Computed values

Calculations on a Pca2_1 HfO2 (010) slab in vacuum (6 cation layers) (bulk P along [001], NH-substituted surfaces (1 O replaced per 26 Å² on each)) with r2SCAN+rVV10 (remark: not checked against measurements; sensitive to the arrangement of H; the k-mesh can miss a band edge) yield an EA (bulk band edge, mean of both faces) of 2.00 eV.